Be<sub>2</sub>Mn (space group P6<sub>3</sub>/mmc, No. 194); DFT (r2SCAN); site magnetic moment (max.) 3.08 Bohr magnetons; net magnetization 0.00 T; Fermi-level spin polarization magnitude 0.00 %; min(E<sub>non</sub>-FM) − E<sub>FM</sub> -226 meV per magnetic atom